Computed values

According to DFT (r2SCAN), PdGeF₆ (space group R3̄) has a r.m.s. amplitude of thermal vibration of Pd along the c-axis at T = 298 K of 0.084 angstrom, a root mean square atomic displacement (Pd, ⊥ c, 298 K) of 0.085 angstrom, a r.m.s. amplitude of thermal vibration of Ge along the c-axis at T = 298 K of 0.076 angstrom, a root mean square atomic displacement (Ge, ⊥ c, 298 K) of 0.080 angstrom, a r.m.s. amplitude of thermal vibration of F along the c-axis at T = 298 K of 0.116 angstrom and a root mean square atomic displacement (F, ⊥ c, 298 K) of 0.110 angstrom.
According to DFT (r2SCAN), ordered Ge₀.₅Si₀.₅O₂ (space group P3₁21) has a r.m.s. amplitude of thermal vibration of Ge along the c-axis at T = 298 K of 0.074 angstrom, a root mean square atomic displacement (Ge, ⊥ c, 298 K) of 0.080 angstrom, a r.m.s. amplitude of thermal vibration of Si along the c-axis at T = 298 K of 0.075 angstrom, a root mean square atomic displacement (Si, ⊥ c, 298 K) of 0.081 angstrom, a r.m.s. amplitude of thermal vibration of O along the c-axis at T = 298 K of 0.102 angstrom and a root mean square atomic displacement (O, ⊥ c, 298 K) of 0.108 angstrom.
According to DFT (r2SCAN), Eu(SCN)₂ (space group C2/c) has a square root of the a-axis mean-square displacement of Eu at 298 K of 0.122 angstrom, a √⟨u_b²⟩ of Eu at 298 K of 0.108 angstrom, a r.m.s. amplitude of thermal vibration of Eu along the c-axis at T = 298 K of 0.111 angstrom, a square root of the a-axis mean-square displacement of C at 298 K of 0.128 angstrom, a √⟨u_b²⟩ of C at 298 K of 0.115 angstrom and a r.m.s. amplitude of thermal vibration of C along the c-axis at T = 298 K of 0.122 angstrom.
According to DFT (r2SCAN), fergusonite TmNbO₄ has a square root of the a-axis mean-square displacement of O at 298 K of 0.081 angstrom, a √⟨u_b²⟩ of O at 298 K of 0.079 angstrom and a r.m.s. amplitude of thermal vibration of O along the c-axis at T = 298 K of 0.082 angstrom.
At the DFT (r2SCAN) level, Ca₂GeB₂O₇ (space group P4̄2₁m) shows a r.m.s. amplitude of thermal vibration of Ca along the c-axis at T = 298 K of 0.074 angstrom, a root mean square atomic displacement (Ca, ⊥ c, 298 K) of 0.073 angstrom, a r.m.s. amplitude of thermal vibration of Ge along the c-axis at T = 298 K of 0.062 angstrom, a root mean square atomic displacement (Ge, ⊥ c, 298 K) of 0.055 angstrom, a r.m.s. amplitude of thermal vibration of B along the c-axis at T = 298 K of 0.064 angstrom and a root mean square atomic displacement (B, ⊥ c, 298 K) of 0.069 angstrom.
At the DFT (r2SCAN) level, Mg₂(SeO₃)F₂ (space group Pnma) shows a square root of the a-axis mean-square displacement of Mg at 298 K of 0.077 angstrom, a √⟨u_b²⟩ of Mg at 298 K of 0.078 angstrom, a r.m.s. amplitude of thermal vibration of Mg along the c-axis at T = 298 K of 0.078 angstrom, a square root of the a-axis mean-square displacement of Se at 298 K of 0.073 angstrom, a √⟨u_b²⟩ of Se at 298 K of 0.064 angstrom and a r.m.s. amplitude of thermal vibration of Se along the c-axis at T = 298 K of 0.073 angstrom.
At the r2SCAN+rVV10 level, ThP₂S₆ (space group P4₂/m) shows a r.m.s. amplitude of thermal vibration of Th along the c-axis at T = 298 K of 0.091 angstrom, a root mean square atomic displacement (Th, ⊥ c, 298 K) of 0.121 angstrom, a r.m.s. amplitude of thermal vibration of P along the c-axis at T = 298 K of 0.101 angstrom, a root mean square atomic displacement (P, ⊥ c, 298 K) of 0.125 angstrom, a r.m.s. amplitude of thermal vibration of S along the c-axis at T = 298 K of 0.129 angstrom and a root mean square atomic displacement (S, ⊥ c, 298 K) of 0.147 angstrom.
According to DFT (r2SCAN), Ba₂RuO₂Se₂ (space group C2/m) has a square root of the a-axis mean-square displacement of O at 298 K of 0.080 angstrom, a √⟨u_b²⟩ of O at 298 K of 0.094 angstrom, a r.m.s. amplitude of thermal vibration of O along the c-axis at T = 298 K of 0.108 angstrom, a square root of the a-axis mean-square displacement of Se at 298 K of 0.093 angstrom, a √⟨u_b²⟩ of Se at 298 K of 0.088 angstrom and a r.m.s. amplitude of thermal vibration of Se along the c-axis at T = 298 K of 0.085 angstrom.
At the r2SCAN+U level, AlMoO₃ (space group P2₁/m) shows a square root of the a-axis mean-square displacement of O at 298 K of 0.073 angstrom, a √⟨u_b²⟩ of O at 298 K of 0.070 angstrom and a r.m.s. amplitude of thermal vibration of O along the c-axis at T = 298 K of 0.077 angstrom.
According to DFT (r2SCAN), CuMg(SeO₄)₂ (space group P2₁/c) has a square root of the a-axis mean-square displacement of Cu at 298 K of 0.112 angstrom, a √⟨u_b²⟩ of Cu at 298 K of 0.090 angstrom, a r.m.s. amplitude of thermal vibration of Cu along the c-axis at T = 298 K of 0.077 angstrom, a square root of the a-axis mean-square displacement of Mg at 298 K of 0.087 angstrom, a √⟨u_b²⟩ of Mg at 298 K of 0.087 angstrom and a r.m.s. amplitude of thermal vibration of Mg along the c-axis at T = 298 K of 0.086 angstrom.
At the r2SCAN+U level, GdTi2O5 (space group Pbam) shows a square root of the a-axis mean-square displacement of O at 298 K of 0.091 angstrom, a √⟨u_b²⟩ of O at 298 K of 0.086 angstrom and a r.m.s. amplitude of thermal vibration of O along the c-axis at T = 298 K of 0.075 angstrom.
At the DFT (r2SCAN) level, Mg₅MnSe₆ (space group C2/m) shows a square root of the a-axis mean-square displacement of Se at 298 K of 0.088 angstrom, a √⟨u_b²⟩ of Se at 298 K of 0.087 angstrom and a r.m.s. amplitude of thermal vibration of Se along the c-axis at T = 298 K of 0.088 angstrom.